When monoclinic AgCd$_{2}$GaSe$_{2}$S$_{2}$ (Cm) is calculated with r²SCAN+rVV10 and r²SCAN, the stiffness coefficient c$_{46}$ is -1.7 GPa.
We ran r²SCAN+U on monoclinic SrMo$_{2}$O$_{2}$(P$_{2}$O$_{7}$)$_{2}$ (P2$_{1}$/c) and found that its rms vibrational amplitude of Sr in the a direction at 298 K is 0.094 Å, its Sr rms displacement from equilibrium along b, ⟨u_b²⟩^(1/2), at 298 K is 0.098 Å, its √⟨u_c²⟩ of Sr at 298 K is 0.100 Å, its rms vibrational amplitude of Mo in the a direction at 298 K is 0.066 Å, its Mo rms displacement from equilibrium along b, ⟨u_b²⟩^(1/2), at 298 K is 0.070 Å and its √⟨u_c²⟩ of Mo at 298 K is 0.065 Å.
We ran r2SCAN on trigonal TiSnGeO$_{6}$ (P$\bar{3}$1c) and found that its root-mean-square displacement of Ti along one axis at 298 K is 0.062 Å, its root-mean-square displacement of Sn along one axis at 298 K is 0.054 Å, its root-mean-square displacement of Ge along one axis at 298 K is 0.056 Å and its root-mean-square displacement of O along one axis at 298 K is 0.066 Å.
When cesium hexachlorocerate(IV) (P-3m1) is calculated with r²SCAN and r²SCAN+rVV10, the ε$_{∞}$ is 3.14, the ε$_{ion}$ is 3.37, the optical index n is 1.77, the double refraction is 0.046, the reflectance R (hν < E$_{g}$) is 0.077 and the α$_{el}$ is 28.3 Å³ per formula unit.
When monoclinic AgZnInTe$_{3}$ (Cm) is calculated with HSE06 with spin–orbit coupling, the 600 K intrinsic carrier concentration is 1.8e+15 cm⁻³ and the 900 K intrinsic carrier concentration is 7e+16 cm⁻³.
When rhombohedral SrNi$_{2}$(AsO$_{4}$)$_{2}$ (R$\bar{3}$) is calculated with r²SCAN+U and HSE06, the ε$_{∞}$ is 3.39, the ε$_{ion}$ is 11.6, the optical index n is 1.84, the double refraction is 0.051, the reflectance R (hν < E$_{g}$) is 0.088 and the α$_{el}$ is 16.6 Å³ per formula unit.
We ran r2SCAN on rhombohedral Sr$_{6}$CaHf(BO$_{3}$)$_{6}$ (R$\bar{3}$) and found that its α$_{a}$ (300 K) is 21.0 ppm/°C, its linear thermal expansion coefficient α$_{b}$ at 300 K is 21.0 ppm/°C and its axial thermal expansivity α$_{c}$ at 300 K is 6.1 ppm/°C.
We ran r²SCAN+U on LaCrO4 (I41/amd) and found that its frequency of the highest phonon mode is 941 cm-1, its highest zone-center longitudinal optical phonon frequency is 933 cm-1, its ⟨ω$_{ph}$⟩ is 355 cm-1, its equivalent Debye temperature for the first phonon frequency moment is 682 K, its max. phononic bandgap width is 187 cm-1 and its zero-point vibrational energy (ZPVE) is 66.1 meV atom⁻¹.
We ran r²SCAN+rVV10 on monoclinic Ir(SO$_{4}$)$_{2}$ (C2/m) and found that its calculated minimum vertical gap between the valence and conduction bands is 0.24 eV.
We ran r²SCAN+rVV10 on tetragonal CsRbCa$_{2}$Bi$_{2}$ (P4mm) (at 600 K) and found that its cubic-to-harmonic force ratio in percent at classical thermal displacements is 30, its percentage contribution of four-phonon processes to the scattering of heat-carrying phonons is 23 and its coherence contribution to lattice thermal conductivity in percent is 9.
When hexagonal Sr$_{2}$Sn$_{3}$O$_{8}$ (P6$_{3}$mc) (at 600 K) is calculated with r2SCAN, the κ$_{L}$ along a in a single 100 nm grain is 2.4 W m-1 K-1, the b-axis lattice thermal conductivity of a single 100 nm grain is 2.4 W m-1 K-1 and the κ$_{L}$ along c in a single 100 nm grain is 1.6 W m-1 K-1.
When holes in C5H6BiCl4N (Cc) is calculated with r²SCAN with spin–orbit coupling, the Seebeck coefficient at 300 K and a carrier concentration of 1e+18 cm⁻³ is 595 μV/K, the Seebeck coefficient at 300 K and a carrier concentration of 1e+19 cm⁻³ is 398 μV/K, the Seebeck coefficient at 300 K and a carrier concentration of 1e+20 cm⁻³ is 210 μV/K and the Seebeck coefficient at 300 K and a carrier concentration of 1e+21 cm⁻³ is 78 μV/K.
When triclinic Gd$_{4}$Zr$_{3}$O$_{12}$ (P$\bar{1}$) (at 300 K) is calculated with r2SCAN, the frequency ω at which the normalized cumulative κ$_{L}$ reaches 50% is 48 cm-1 and the frequency ω at which the normalized cumulative κ$_{L}$ reaches 90% is 137 cm-1.
When tetragonal Pd$_{4}$Se (P$\bar{4}$2$_{1}$c) is calculated with r2SCAN, the average Pd vibrational frequency ω$_{av}$ is 118 cm-1 and the average Se vibrational frequency ω$_{av}$ is 173 cm-1.
When Ba2Ti6O13 (C2/m) is calculated with r²SCAN+U (remark: without LO-TO splitting), the top zone-centre optical mode is 838 cm-1.
When tetragonal ErOs$_{2}$Si$_{2}$ (I4/mmm) is calculated with r2SCAN, the dimensionless electron–phonon coupling (EPC) strength λ is 0.36, the relative contribution of the three lowest phonon branches to λ is 31 %, the superconducting T$_{c}$ without 4f moments is 0.13 K, the superconducting critical temperature T$_{c}$ in anisotropic theory with 4f magnetism ignored is 0.21 K, the superconducting transition temperature from the McMillan equation without 4f moments is 0.15 K and the T$_{c}$ (Allen-Dynes, no 4f moments) is 0.15 K.
We ran PBEsol on tetragonal Sc$_{2}$FeRh$_{5}$B$_{2}$ (P4/mbm) and found that its electron-phonon coupling strength in the minority spin channel is 0.43 and its electron–phonon transport coupling constant λ$_{tr}$ for minority-spin carriers is 0.45.
When monoclinic Na$_{2}$SeO$_{3}$ (P2$_{1}$/c) is calculated with r2SCAN (remark: without LO-TO splitting), the top zone-centre optical mode is 788 cm-1.
We ran r2SCAN on Sm3MnAlS7 (samarium manganese aluminum sulfide) (No. 173) (remark: without LO-TO splitting) and found that its top zone-centre optical mode is 479 cm-1.
We ran r2SCAN on orthorhombic Ba$_{4}$AlSbO$_{8}$ (Cmmm) (at 300 K) and found that its κ$_{ph}$ ∥ a is 5.3 W m-1 K-1, its lattice contribution to the b-axis thermal conductivity is 4.1 W m-1 K-1 and its lattice thermal conductivity along [001] is 5.2 W m-1 K-1.
We ran r²SCAN+rVV10 on triclinic FrCmCl$_{4}$ (P$\bar{1}$) (at 300 K) and found that its frequency ω at which the normalized cumulative κ$_{L}$ reaches 50% is 20 cm-1 and its frequency ω at which the normalized cumulative κ$_{L}$ reaches 90% is 71 cm-1.
We ran r2SCAN on rhombohedral Na$_{8}$SnSi$_{6}$O$_{18}$ (R$\bar{3}$m) and found that its Frohlich constant for electrons is 3.39, its e⁻ polaron binding energy is 190 meV, its electron-polaron mass m$_{pol}$ is 1.0 m_e, its hole Fröhlich coupling constant is 12.6 and its mean energy of the longitudinal polar phonons is 54 meV.
We ran HSE06 with spin–orbit coupling on electron transport in trigonal KLiSO$_{4}$ (P31c) and found that its Seebeck coefficient at 600 K and a carrier concentration of 1e+18 cm⁻³ is -518 μV/K, its Seebeck coefficient at 600 K and a carrier concentration of 1e+19 cm⁻³ is -321 μV/K and its Seebeck coefficient at 600 K and a carrier concentration of 1e+20 cm⁻³ is -142 μV/K.
When monoclinic YBi$_{2}$InO$_{6}$ (P2$_{1}$/c) is calculated with r2SCAN, the root-mean-square displacement of Y along one axis at 298 K is 0.072 Å, the root-mean-square displacement of Bi along one axis at 298 K is 0.081 Å, the root-mean-square displacement of In along one axis at 298 K is 0.067 Å and the root-mean-square displacement of O along one axis at 298 K is 0.095 Å.
We ran r2SCAN on As2O5 (P212121) and found that its ε$_{∞}$ is 3.38, its ε$_{ion}$ is 5.54, its optical index n is 1.84, its double refraction is 0.050, its reflectance R (hν < E$_{g}$) is 0.087 and its α$_{el}$ is 9.04 Å³ per formula unit.
We ran r2SCAN on tetragonal Cu$_{4}$TiSe$_{4}$ (I$\bar{4}$2m) (remark: signs depend on the cell's orientation) and found that its e$_{14}$ is 0.14 C/m2 and its e$_{36}$ is 0.02 C/m2.
When triclinic Dy$_{2}$Co(SO$_{4}$)$_{2}$(TeO$_{3}$)$_{2}$ (P$\bar{1}$) is calculated with r²SCAN+U, the average on-site force constant of Dy is 212 N/m, the average on-site force constant of Co is 192 N/m, the average on-site force constant of Te is 492 N/m, the average on-site force constant of S is 1234 N/m and the average on-site force constant of O is 304 N/m.
When orthorhombic In$_{5}$P$_{3}$S$_{3}$ (Pmm2) is calculated with r²SCAN and r²SCAN+rVV10, the largest linear electro-optic coefficient is 5.05 pm/V, the largest EO figure of merit n³r is 99.6 pm/V and the highest n³r normalized by the relative permittivity in the field direction is 7.30 pm/V.
When hexagonal BaLaSi$_{4}$N$_{7}$ (P6$_{3}$mc) (at 300 K) is calculated with r2SCAN, the κ$_{L}$ along a in a single 100 nm grain is 2.4 W m-1 K-1, the b-axis lattice thermal conductivity of a single 100 nm grain is 2.4 W m-1 K-1 and the κ$_{L}$ along c in a single 100 nm grain is 2.7 W m-1 K-1.
When monoclinic Rb$_{2}$Tl$_{2}$PdO$_{6}$ (C2/m) is calculated with r2SCAN (remark: without LO-TO splitting), the top zone-centre optical mode is 519 cm-1.
When LaGaO3 (Imma) is calculated with r2SCAN, the ε$_{∞}$ is 4.65, the ε$_{ion}$ is 23.2, the optical index n is 2.16, the double refraction is 0.052, the reflectance R (hν < E$_{g}$) is 0.134 and the α$_{el}$ is 7.72 Å³ per formula unit.
We ran r2SCAN on monazite-type LaAsO$_{4}$ and found that its position of the strongest infrared absorption band is 773 cm-1, its absolute infrared intensity of the most intense band is 675 km/mol, its infrared intensity sum is 3994 km/mol and its ω$_{LO}$,max is 911 cm-1.